compound; symmetry; case; functional; remark; result
AuSbTe; P21/c; -; r²SCAN+rVV10; -; "ionization potential (IP) of the isolated layer 4.66 eV; electron affinity EEA of the free-standing monolayer 3.80 eV; layer thickness between outermost atomic planes 2.46 angstrom; interlayer spacing in the crystal 4.26 angstrom; closest interlayer contact distance 3.40 angstrom"
magnesium amidoborane monoammoniate; P21/c; (110) surface plane, top layer half a layer of H, then half a layer of H, HB, 2 H (out of H2B), half a layer of N2H4, half a layer of H, half a layer of N2H4, B (out of H2B), half a layer of H, 2 H, 2 H, MgN2, half a layer of H and MgH2, from the bulk band edges; HSE; -; electron affinity (EA) 0.81 eV
Zr4AlC2; Cmcm; (001) surface plane, top layer ZrAl, then Zr; r²SCAN; -; E_vac − EF 3.84 eV
BaTiO3; C2221; O vacancy, site 4b at 0 0.52 0.25; HSE; further charges may be stable; "(+/2+) double donor level above the valence band 3.60 eV; (+/2+) double donor level below the conduction band 0.00 eV; (0/+) donor level above the valence band 3.60 eV; donor ionization energy (0/+) 0.00 eV"
BaSbO(BO3); Pnma; missing O atom (v(O)), crystallographic site 4c, frac. coords. [0.41, 0.25, 0.58]; r²SCAN with HSE06 band edges; further charges may be stable; "(0/2+) transition level above the valence band 2.45 eV; (0/2+) transition level below the conduction band 2.38 eV"
Ti2ON; P4/mmm; (110) surface, ending in Ti2ON over Ti2ON; r²SCAN; -; atom-projected moment m of the Ti atoms closest to the surface 0.14 Bohr magnetons
La6CN2; C2/m; -; r²SCAN+rVV10; -; calculated VBM–CBM gap 0.00 eV
Zr8Si; I4/mmm; (101) surface, ending in 3 Zr over 3 Zr and, on the other side, ending in Zr2Si over 3 Zr; r²SCAN; -; "mean surface excess energy per unit area 1.77 J m-2; mean direction-averaged surface stress (tensile positive) 1.7 N/m"
BiCuO2; P21/m; (11-2) surface plane, top layer BiO, then CuO, from the bulk band edges; r²SCAN+rVV10; -; electron affinity (EA) 3.57 eV
BiFeIrO6; P-31c; (10-12) surface plane, top layer O, then O, O and O; r²SCAN; -; E_vac − EF 5.84 eV
Fe3AlSi2; P4/mmm; (103) surface, ending in Fe3AlSi2 over Fe3AlSi2; r²SCAN; -; half the trace of the surface stress tensor (tensile positive) 3.4 N/m
cubic gadolinium oxide; -; neutral missing O atom (v(O)), O-rich limit; r²SCAN; -; E_form 6.76 eV
Ca2TiO4; Pnma; (010) surface plane, top layer half a layer of Ca, then O, from the bulk band edges; r²SCAN; -; electron affinity (EA) 1.04 eV
rutile tin dioxide; -; F-vacancy pair (F(O)–v(Sn)); r²SCAN; F_O–v_Sn can rearrange into a lower defect; "lowest total energy found for defects 3.61 Å apart minus that of the nearest pair in the -3 charge state 1.40 eV; lowest total energy found for defects 3.81 Å apart minus that of the nearest pair in the -3 charge state 1.45 eV; lowest total energy found for defects 4.26 Å apart minus that of the nearest pair in the -3 charge state 1.64 eV; lowest total energy found for defects 4.67 Å apart minus that of the nearest pair in the -3 charge state 1.29 eV; lowest total energy found for defects 4.83 Å apart minus that of the nearest pair in the -3 charge state 1.52 eV"
InSbS; C2/m; (40-1) surface plane, top layer Sb, then In, from the bulk band edges; HSE; -; electron affinity (EA) 3.94 eV
Mg3ZnS4; P-43m; S-on-Zn antisite (S(Zn)); r²SCAN with HSE06 band edges; -; "(+/2+) double donor level above the valence band 0.36 eV; (+/2+) double donor level below the conduction band 3.74 eV; (0/+) donor level above the valence band 1.01 eV; donor ionization energy (0/+) 3.09 eV; acceptor ionization energy (-/0) 2.34 eV; (-/0) acceptor level below the conduction band 1.76 eV"
praseodymium oxytelluride; I4/mmm; missing Te atom (v(Te)), at the defect's most favorable μ limit; r²SCAN with HSE06 band edges; further charges may be stable; "E_f(q = +2, EF = E_VBM) -3.38 eV; E_f(q = +1, EF = E_VBM) -1.72 eV; E_f(q = 0, EF = E_VBM) 0.38 eV"
Ag0.25Cu0.75CrSe2; R3m; random alloy; r²SCAN; -; heat of formation -0.57 eV atom⁻¹
NaNdTiO4; P4/nmm; Mg on Nd's site; r²SCAN with HSE06 band edges; "further charges may be stable; The perfect crystal gains by a distortion that a defect or a carrier set off in another calculation, so it is probably unstable at 0 K, and these numbers are for the undistorted form"; "zero-phonon line (ZPL) for electron capture at q = 0 2.99 eV; Franck-Condon shift dFC for capture of an electron by a center of charge 0 1.19 eV; average phonon energy for electron capture in charge state 0 45 meV; classical nonradiative multiphonon (NMP) barrier for electron capture in charge state 0 0.68 eV; peak photon energy emitted if electron capture by the 0 charge state is radiative 1.80 eV; free-to-bound emission linewidth at room temperature (electron capture in charge state 0) 0.65 eV"
erbium phosphide; Fm-3m; (100) surface plane, top layer ErP, then ErP; r²SCAN; -; "outward relaxation of surface Er atoms relative to the slab center -0.10 angstrom; outward relaxation of surface P atoms relative to the slab center 0.05 angstrom"
GeP; R-3m; -; r²SCAN+rVV10; -; "calculated electronic band gap of a single layer 1.58 eV; calculated minimum direct band gap of the monolayer 2.41 eV"
MgGa4O7; C2/c; Ga-on-Mg antisite (Ga(Mg)); HSE; -; "(0/+) donor level above the valence band 4.47 eV; donor ionization energy (0/+) 0.04 eV"
Ca2P2S6; C2/m; -; r²SCAN+rVV10; -; heat of formation -1.19 eV atom⁻¹
Nb3MoO8; Cm; -; r²SCAN; -; Mo magnetic moment 1.25 Bohr magnetons